First-principles data

With r2SCAN+rVV10, we obtain for a sheet of SnB2O3F2 (P31m) (2 layers) (remark: doubtful) a VBM depth below vacuum of 10.53 eV.

Calculations on CsK2Li3Se3O12 (Imm2) with SevenNet-0 (machine-learned potential) yield a formation energy of -1.42 eV atom⁻¹.